{"formula": "SnSi4", "sg": "I-4m2, #119", "case": "in the unit cell of GeSi4", "xc": "GGA-PBEsol", "average DOS within approximately ±0.2 eV of the Fermi level [states/eV per atom]": 0.041}
{"formula": "Zr2VMo2", "sg": "R-3m", "xc": "HSE", "remark": "without LO-TO splitting", "highest-frequency Γ mode without LO–TO splitting [cm⁻¹]": 231}
{"formula": "Co2HfSi2", "sg": "I4/mmm", "case": "+1.5% biaxial strain in the (100) plane, other dimensions held", "xc": "HSE", "lowest ω_opt(Γ) (< 0 if imaginary) [cm⁻¹]": 131.0}
{"formula": "VRh", "sg": "Cmmm", "case": "+1.6% uniaxial strain along [001], other dimensions held", "xc": "GGA-PBEsol", "remark": "without LO-TO splitting", "highest-frequency Γ mode without LO–TO splitting [cm⁻¹]": 305}
{"formula": "BaSrCa2O4", "sg": "Cmmm, #65", "xc": "GGA-PBEsol", "remark": "doubtful: the cell and its end members may not have kept one structure", "mixing enthalpy with respect to Cmmm BaSr3O4 and Cmmm BaCa3O4 [meV atom⁻¹]": 46.36}
{"formula": "FeGa2O4", "sg": "P-3m1", "xc": "r2SCAN+rVV10", "elastic stiffness c13 [GPa]": 85.64, "elastic stiffness c33 [GPa]": 97.40, "elastic stiffness c44 [GPa]": 35.13, "maximum spin magnetic moment on a single atom [Bohr magnetons]": 3.718, "Poisson's ratio (Voigt–Reuss–Hill average)": 0.331}
{"formula": "PbZnS2", "sg": "Pmn21, #31", "case": "in the unit cell of HgZnS2", "xc": "GGA-PBEsol", "remark": "doubtful: a control may not isolate what it is meant to, or may not be quite as described", "calculated minimum vertical band gap [eV]": 1.140}
{"formula": "TeAsCl", "sg": "P63mc, #186", "case": "+2.4% strain applied along the [1-100] axis", "xc": "HSE06+D3", "remark": "without LO-TO splitting", "highest-frequency Γ mode without LO–TO splitting [cm⁻¹]": 264}
{"formula": "RhBiSe", "sg": "P213, #198", "case": "under an applied pressure of 10 GPa", "xc": "HSE12s", "calculated bandgap energy [eV]": 0.77}
{"formula": "Au2MgZn", "sg": "P4/mmm, #123", "case": "in the unit cell of Au2AgZn", "xc": "GGA-PBEsol", "average DOS within approximately ±0.2 eV of the Fermi level [states/eV per atom]": 0.250}
{"formula": "AlInSbBi", "sg": "Pmm2, #25", "xc": "GGA-PBEsol", "mean atomic volume [Å^3/atom]": 33.3}
{"formula": "Li2Ga2S3Se", "sg": "C2, #5", "xc": "HSE06+BSE", "n(589 nm) with excitonic effects": 2.483}
{"formula": "B2 PdCu", "sg": "Pm-3m", "case": "at 4 GPa", "xc": "GGA-PBEsol", "average DOS within approximately ±0.2 eV of the Fermi level [states/eV per atom]": 0.983, "⟨vF⟩ [10⁵ m/s]": 3.114}
{"formula": "Hf4PtPd", "sg": "P4/mmm, #123", "xc": "r2SCAN+SOC", "average DOS within approximately ±0.2 eV of the Fermi level [states/eV per atom]": 0.541}
{"formula": "CsMg4Sb3", "sg": "P4/mmm", "xc": "LDA", "hole eff. mass (directional harmonic avg.) [m0]": 0.344}
{"formula": "HfNb2Te6", "sg": "P-31m, #162", "xc": "PBEsol+DMFT", "largest persistent d-electron local moment in the paramagnet [Bohr magnetons]": 0.265, "largest instantaneous d-shell magnetic moment [Bohr magnetons]": 1.785, "mass enhancement factor": 1.159}